Computed values

crystal; space group; theory; result
La₂Co₁₅Ni₂; R3̄m; r2SCAN; "largest local moment 1.92 μB; saturation magnetization 1.21 T; absolute spin polarisation at the Fermi level 66 %"
K₂CrO₃; Cmcm; r2SCAN+U; E_form -1.98 eV atom⁻¹
KV2O4; P21/m; r2SCAN+U; "density ρ 3.58 g/cm³; energy relative to the most stable decomposition products 28 meV/atom"
Eu₃Al₂P₄; C2/c; r2SCAN+rVV10; cell volume per atom 23.2 A^3/atom